DFT results

According to r2SCAN, a (101)-oriented surface of IrNd₃Si₂ in Pnma has a surface energy of 0.84 J m-2.
At the r2SCAN level, a (112)-oriented surface of Pd₄S in P4̄2₁c shows a H₂O adsorption energy ΔE_ads in the molecular state from r2SCAN of -0.50 eV.
At the r2SCAN level, the (131) surface of Hf3Se in Cmcm shows a work function of 3.79 eV.
At the r2SCAN level, the (001) surface of Sr2InGe3 in Pnma shows a surface energy of 0.67 J m-2.
According to r2SCAN, a (111)-oriented surface of cementite-type Pd₃P has a work function of 4.75 eV.
According to r2SCAN, a (111)-oriented surface of A15 SnTa₃ has a surface energy of 2.13 J m-2.
According to r2SCAN, the (110) surface of W3Si4 in I4/mmm has a work function of 4.42 eV.
According to the study of a defect in HSE06 (with r2SCAN+rVV10's lattice and size correction), Si on Sb's site in Bi4Sb2S9 in C2/c has a donor level below the CBM (HSE06) of 0.54 eV, an acceptor transition level of the defect above the valence band maximum (HSE06) of 1.46 eV and a deepest defect transition level measured from the nearer of the VBM and CBM (HSE06) of 0.54 eV.